CsZnTlH4 (I4mm, #107) by PET-MAD-S 1.6 (machine-learned potential) => lowest q = 0 optical phonon frequency ν_opt (minus sign if imaginary) -481.0 1/cm
La3RuZn2 (P4/mmm, #123), (001) biaxial strain, ε = -1.6% by DFT-r2SCAN => lowest q = 0 optical phonon frequency ν_opt (minus sign if imaginary) 42.74 1/cm
CaSi3Ge (Fmm2, #42) by DFT-PBEsol => lowest q = 0 optical phonon frequency ν_opt (minus sign if imaginary) 89.79 1/cm
KLiO (Cmce), +2.25% shear strain between [100] and [010] by DFT-PBEsol (remark: doubtful: the cell may not be fully relaxed) => lowest q = 0 optical phonon frequency ν_opt (minus sign if imaginary) -28.81 1/cm
Cd3STe2 (Imm2, #44), (001)-plane biaxial strain: -3%, cell clamped out of plane by DFT-r2SCAN => lowest q = 0 optical phonon frequency ν_opt (minus sign if imaginary) 27.98 1/cm
BaMg2Au (Cmcm) by DFT-PBEsol => lowest q = 0 optical phonon frequency ν_opt (minus sign if imaginary) 50.50 1/cm
CdCrF6 (R-3, #148) by DFT-HSE06 => lowest q = 0 optical phonon frequency ν_opt (minus sign if imaginary) 84.99 1/cm
ordered Sn0.5Si0.5O2 (Cmmm, #65), [001]–[010] shear strain: +1.5% by DFT-r2SCAN => lowest q = 0 optical phonon frequency ν_opt (minus sign if imaginary) 149.5 1/cm, average lattice thermal conductivity at 300 K 29.47 W/m·K, mean phonon thermal conductivity κ_ph at 300 K, excluding phonon-isotope scattering 30.65 W/m·K